First-principles data

monoclinic TaWRh4Ni2 intermetallic (space group Cm, No. 8), m/n superlattice, m = 2, n = 2 | DFT-r2SCAN | E_form: -0.4 eV atom⁻¹
orthorhombic Ti2AgAu intermetallic (space group Pmm2, No. 25), m/n superlattice, m = 3, n = 3 | DFT-PBEsol | E_form: -0.2 eV atom⁻¹
PdAuSn8 (space group C222), 1 + 1 superlattice | AM05 (remark: doubtful: it includes the strain energy of another functional's geometry) | E_form: -0.2 eV atom⁻¹
hexagonal Mg4NiPdAl2 intermetallic (space group P-6m2, No. 187), m/n superlattice, m = 1, n = 1 | MACE-MPA-0 (machine-learned potential) | E_form: -0.4 eV atom⁻¹
rhombohedral indium aluminum selenide (InAlSe3) (space group R3m, No. 160) | SevenNet-l3i5+D3(BJ) (machine-learned potential) | E_form: -0.6 eV atom⁻¹
rhombohedral gallium aluminum indium oxide (Ga2AlInO4) (space group R-3m, No. 166), m/n superlattice, m = 1, n = 1 | rSCAN (remark: doubtful: it includes the strain energy of another functional's geometry) | E_form: -1.8 eV atom⁻¹
monoclinic Cu4GeS3Se3Ti (space group Cm, No. 8), m/n superlattice, m = 2, n = 2 | optPBE-vdW (remark: doubtful: it includes the strain energy of another functional's geometry) | E_form: -0.5 eV atom⁻¹
CdTi2Si (space group R-3m) | DFT-r2SCAN | E_form: -0.1 eV atom⁻¹
KGaOS (space group Pmm2) | DFT-PBEsol | E_form: -1.3 eV atom⁻¹
monoclinic MgPb2S2Se2Sn (space group Cm, No. 8), m/n superlattice, m = 1, n = 1 | SCAN+rVV10 (remark: doubtful: it includes the strain energy of another functional's geometry) | E_form: -0.8 eV atom⁻¹
monoclinic Pt2Cu3Au3 intermetallic (space group P2/c, No. 13), m/n superlattice, m = 2, n = 2 | OFR2 (remark: doubtful: it includes the strain energy of another functional's geometry) | E_form: 0.0 eV atom⁻¹
Hf2Zr2FeCoNi2 (space group Amm2), 1 + 1 superlattice | r2SCAN+rVV10 | E_form: -0.3 eV atom⁻¹